| Crystal | Space group | Case | Method | Remark | Work function [eV] |
|---|---|---|---|---|---|
| tetragonal YNbSn(100) surface | P4/nmm, no. 129 | 8.3 Å thick layer | HSE | - | 3.75 |
| EuPd<sub>3</sub> | - | (111) film, roughly 7 Å in thickness, outermost Eu sites occupied by Y | GGA-PBEsol | - | 4.31 |
| monoclinic Pd<sub>2</sub>Au<sub>3</sub>Sn<sub>2</sub>(010) surface | C2/m, no. 12 | 7.0 Å thick layer | r²SCAN | - | 4.48 |
| orthorhombic Pt<sub>2</sub>B(010) surface | Fddd, no. 70 | 10.7 Å thick layer | HSE | - | 5.39 |
| cubic USb (uranium antimonide) | Pm-3m, no. 221 | (110) face, 15.6 Å thick layer | GGA-PBEsol | - | 3.86 |
| monoclinic Hf<sub>2</sub>TaSe<sub>3</sub>Te<sub>3</sub> | Cm, no. 8 | sheet, 2-layer slab | r2SCAN+D3(BJ) | - | 4.77 |
| LaZnAs<sub>2</sub> | - | (100) film, about 8 Å thick, orientation given in the ordered crystal's axes, with silver in place of the outermost zinc | mBEEF | - | 3.70 |
| Ni2CuSb | - | (110) film, about 10 Å thick, with Au for the outermost Cu | HSE | - | 4.84 |
| Sc<sub>2</sub>Se | - | (100) film, thickness ≈ 7 Å | v2-sregTM | - | 3.56 |
| tetragonal BaYPt<sub>2</sub>(110) surface | P4/mmm, no. 123 | 10.1 Å thick layer | r²SCAN | - | 2.47 |
| monoclinic CoCrP<sub>2</sub>(010) surface | P2<sub>1</sub>/m, no. 11 | 10.7 Å thick layer | MS-B86bl | doubtful | 4.57 |
| tetragonal Sc<sub>5</sub>ZrIn<sub>4</sub>(101) surface | P4/mmm, no. 123 | 9.7 Å thick layer | MS1 | - | 3.49 |
| orthorhombic ZnP<sub>2</sub> (zinc diphosphide) | Pna2<sub>1</sub>, no. 33 | (010) face, 10.2 Å thick layer | GGA-PBEsol | - | 4.77 |
| LaYIrGa | Amm2 | (010) surface, 8.3 Å film | HISS | - | 2.71 |
| Sc2CrC2 | C2/m | (001) surface, 11.0 Å film | HSE03 | - | 3.19 |
| ScOI (scandium oxyiodide) | - | substitutional F impurity at the O site (site 2 of 2) in a sheet, substituted fraction x = 1/8 | r2SCAN+D3(BJ)-ATM | - | 3.56 |